With PBEsol on HSE06 geometries, we obtain for an Au–Na defect pair (Au_Si–Naᵢ) in diamond cubic elemental silicon [Fd3̄m, cubic] (charge +1, spin 1/2, about Cs symmetry, nucleus: Na with 9 Si at 2.52 to 2.84 Å and 1 Au at 2.68 Å, part of the defect, 4.47 Å from the atom with the most spin) (remark: the ground state is unsure; the isotropic part lacks core polarization) an isotropic ²³Na hyperfine coupling a of 0.36 MHz and an axial ²³Na hyperfine coupling b (A∥ = a + 2b) of 0.32 MHz.
Calculations on a B–Na defect pair (B_Si–Naᵢ) in low quartz (silicon(IV) oxide) (charge -1, spin 1/2, about C1 symmetry, nucleus: Na with 6 O at 2.14 to 2.49 Å, part of the defect, 3.02 Å from the atom with the most spin) with hybrid DFT (HSE06) (remark: this charge is never the stable one; the isotropic part lacks core polarization) yield an isotropic ²³Na hyperfine coupling a of 5.81 MHz and an axial ²³Na hyperfine coupling b (A∥ = a + 2b) of 0.54 MHz.
With hybrid DFT (HSE06), we obtain for a N–Na defect pair (NO–NaMg) in periclase (magnesium monoxide) (charge +3, spin 1/2, about C1 symmetry, nucleus: Na with 5 O at 2.13 to 2.27 Å and 1 N at 2.31 Å, part of the defect, 2.31 Å from the atom with the most spin) (remark: the isotropic part lacks core polarization) an isotropic ²³Na hyperfine coupling a of -5.19 MHz and an axial ²³Na hyperfine coupling b (A∥ = a + 2b) of 0.71 MHz.